With HSE06, we obtain for Hf0.5Zr0.5O2 in the tetragonal P42/nmc structure with Ga replacing 3.12% of the cations and F replacing 1.56% of the anions (fully relaxed, single Zr16Hf15GaO63F SQS) (remark: not checked against measurements; the tetragonal cell is distorted, and is tetragonal only on average) a calculated band gap (counting any defect levels) of 5.90 eV.
With PBEsol, we obtain for Al-substituted Pbca HfO2 (antipolar orthorhombic), Al/(all cations) = 12.5%, compensating O vacancy site fraction = 3.12% (film constrained in plane to the (111) net of the polar phase, biaxially strained by +2%, own lowest-energy orientation, alloy modeled by one Hf28Al4O62 SQS) (remark: not checked against measurements) a calculated band gap (counting any defect levels) of 4.03 eV.
Calculations on layered hexagonal AlN co-doped with 16.7 cat% Li and 16.7 cat% Ta, held flat (fully relaxed, single Al32Li8Ta8N48 SQS) with HSE06 on r2SCAN+rVV10 geometries (remark: this method missed its lab check) yield a calculated band gap (counting any defect levels) of 1.93 eV.
With HSE06 on r2SCAN+rVV10 geometries, we obtain for layered hexagonal (held flat) AlN with Sr on 8.33% of the cation sites and Ti on 8.33% of the cation sites (stress-free, one quasi-random Al40Sr4Ti4N48 cell) (remark: this method missed its lab check) a calculated band gap (counting any defect levels) of 2.30 eV.
With HSE06 on r2SCAN+rVV10 geometries, we obtain for Pca2₁ Hf0.5Zr0.5O2 with 6.25% Sn on the cation sites ((001) film, +2% biaxial strain, one Hf15Zr15Sn2O64 SQS, lowest-barrier unconstrained switching path found, 32 f.u.) a calculated band gap (at the transition state) of 5.62 eV.
Calculations on Ga-substituted Pbca ZrO2 (antipolar orthorhombic), Ga/(all cations) = 12.5%, compensating O vacancy site fraction = 3.12% (film constrained in plane to the (001) net of the polar phase, biaxially strained by +2%, own lowest-energy orientation, alloy modeled by one Zr28Ga4O62 SQS) with HSE06 on r2SCAN+rVV10 geometries (remark: not checked against measurements) yield a calculated band gap (counting any defect levels) of 5.11 eV.
With HSE06 on r2SCAN+rVV10 geometries, we obtain for a rutile TiO2 supercell (16 formula units) with 1 In and 1 Ta substituting for Ti atoms (lowest-energy arrangement identified, zero stress, space group Cm (No. 8)) (remark: not checked against measurements; the rutile cell can't hold a distortion that may lower it) a calculated band gap of 3.40 eV.
With HSE06 on r2SCAN+rVV10 geometries, we obtain for the ML SnS2/ML Al2Se3 vdW heterostructure (Al2Se3 in the polar α-In2Se3 phase) (1×1/1×1 stacking, polar layer strained to match, polarization pointing toward SnS2 on its tetrahedral side) (remark: not checked against measurements; rough, as the gap is nearly or fully closed; a negative gap means that bands overlap) a calculated band gap of -0.01 eV.
With HSE06 on r2SCAN+rVV10 geometries, we obtain for indium-doped wurtzite Zn0.67Mg0.33O (12.5% of the cation sites) with 6.25% compensating cation vacancies (zero pressure, single Zn23Mg16In6O48 SQS realization, lowest switching path found with all atoms free to move independently, 48 f.u.) a calculated band gap (at the transition state) of 2.81 eV.
Calculations on polar orthorhombic Hf0.5Zr0.5O2 (space group 29) with cation-site Sr at 6.25% and compensating O vacancies on 3.12% of the O sublattice ((111) film, -2% biaxial strain, Hf15Zr15Sr2O62 SQS cell, homogeneous polarization switching via Pbcm with O crossing the cation planes) with HSE06 on r2SCAN+rVV10 geometries yield a calculated band gap (at the transition state) of 5.07 eV.
Calculations on Li+Hf co-substituted rocksalt AlN (cation-site fractions: 8.33% Li, 16.7% Hf) (fully relaxed, single Al36Hf8Li4N48 SQS) with LDA (remark: the same calculation in HSE06 missed its lab check) yield a calculated band gap (counting any defect levels) of 1.47 eV.
With HSE06 on r2SCAN+rVV10 geometries, we obtain for a bilayer of PtSSe (Se-Pt-S from the bottom) on H-MoTe2 in AbA BaC stacking (stacking listed bottom to top, anions in uppercase, layers strained to a common in-plane lattice constant) (remark: not checked against measurements) a calculated band gap of 1.37 eV.
Calculations on aluminum- and hydrogen-doped HfO2 in the nonpolar Pbcn o-phase (3.12% of cation sites and 1.56% of anion sites, respectively) (fully relaxed, single Hf31AlO63H SQS) with r2SCAN (remark: not checked against measurements) yield a calculated band gap (counting any defect levels) of 5.17 eV.
Calculations on monoclinic ZrO2 (P21/c) alloyed with Sr and W at 6.25% and 6.25% of the metal sites, respectively (fully relaxed, single Zr28Sr2W2O64 SQS) with HSE06 on r2SCAN+rVV10 geometries (remark: not checked against measurements) yield a calculated band gap (counting any defect levels) of 3.96 eV.
Calculations on layered hexagonal (held flat) ZnO with Ca on 8.33% of the cation sites (clamped to the wurtzite phase's (0001) plane at +2% biaxial strain, one quasi-random Zn44Ca4O48 cell) with HSE06 on r2SCAN+rVV10 geometries (remark: this method missed its lab check) yield a calculated band gap (counting any defect levels) of 3.09 eV.
With r2SCAN+rVV10, we obtain for layered hexagonal (held flat) GaN with Ca on 8.33% of the cation sites and Ti on 8.33% of the cation sites (clamped to the wurtzite phase's (0001) plane at -2% biaxial strain, one quasi-random Ga40Ca4Ti4N48 cell) (remark: the same calculation in HSE06 missed its lab check) a calculated band gap (counting any defect levels) of 2.10 eV.